First-principles data

[r2SCAN meta-GGA] Lu2Ge2O7 (No. 2): 4p orbital population per Ge atom (occupied states) = 1.0, Ge 4p-band center vs. VBM (occupied states) = -3.89 eV, 2p orbital population per O atom (occupied states) = 5.0, O 2p-band center vs. VBM (occupied states) = -2.23 eV
[r2SCAN meta-GGA] Ag7Cu3 (No. 8): unscreened plasma frequency = 8.01 eV, square root of the mean-square Fermi velocity = 12.0 ×10⁵ m/s, ρ0 × λ = 9.57 ×10⁻¹⁶ Ω m², plasma frequency along the direction where it is lowest = 7.90 eV, maximum plasma frequency = 8.07 eV, resistivity–mean free path product along the best axis = 9.03 ×10⁻¹⁶ Ω m²
[r2SCAN+rVV10] Ba3SiSe5 (No. 62): Vzz(Si) = 0.31 ×10²¹ V/m², Si-site field-gradient asymmetry parameter = 0.79
[r2SCAN meta-GGA] AgY2P2O (No. 12): bulk modulus K = 95 GPa
[r2SCAN+rVV10] TlK6Br8 (No. 162): energy above the convex hull = 70 meV/atom, cohesive energy = 2.98 eV atom⁻¹, mass density = 3.41 g/cc, formation energy E_f calculated with spin–orbit coupling (SOC) = -1.650 eV atom⁻¹
[HSE06 hybrid DFT] C17H19IrOS (No. 2): theoretical smallest direct gap = 2.94 eV, theoretical energy gap including spin-orbit interaction = 2.89 eV, theoretical Eg^dir (with SOC) = 2.89 eV
[r2SCAN+rVV10] Li4Sr3Sb4 (Immm): ε1 at 633 nm = 11, absorptive part ε2 of the complex permittivity for 633 nm light = 3.2
[r2SCAN meta-GGA] MnHgGeS3 (No. 63): average volume per atom = 20 Å^3/atom
[r2SCAN meta-GGA] Ca2ScPt4Ge3 (P-4m2): average interband ε₂ between 800 and 2500 nm = 34
[r2SCAN + spin-orbit coupling] Zn3As2 (No. 137): valence-band ΔSO = 0.26 eV, spin-orbit-induced spin splitting in the valence band = 0.00 meV, coefficient α of the SOC-induced valence-band spin splitting = 0.00 eV Å, spin-splitting energy ΔE (CB) = 0.00 meV, spin-splitting parameter α of the conduction band = 0.00 eV Å
[r2SCAN meta-GGA] MgMnPt4Al2 (R-3m): interband imaginary permittivity ε″ at 3 eV = 9.1, interband imaginary permittivity ε″ at 5 eV = 7.6
[r2SCAN meta-GGA] V2SrSiO8 (No. 147): conduction-band effective mass parallel to the ab plane = 7.2 m_0, effective electron mass in the c direction = 10 m_0
[r2SCAN meta-GGA] BaSF (No. 12): bulk modulus K = 48 GPa
[r2SCAN meta-GGA] WNi2Rh3 (Cmmm): ε1 at 633 nm = -6.1, absorptive part ε2 of the complex permittivity for 633 nm light = 41
[r2SCAN+rVV10] C16H12Cl2HgN4O2 (No. 2): energy above the convex hull = 230 meV/atom, cohesive energy = 5.04 eV atom⁻¹, mass density = 2.36 g/cc, formation energy E_f calculated with spin–orbit coupling (SOC) = -0.184 eV atom⁻¹
[r2SCAN meta-GGA] Sr2WO5 (Cmcm): pressure coefficient of the band gap dE_g/dP = 19.2 meV/GPa, theoretical band-gap deformation potential dE_g/d ln V = -2.03 eV, theoretical direct band gap deformation potential ∂Eg,dir/∂ln V = -1.04 eV, B = 106 GPa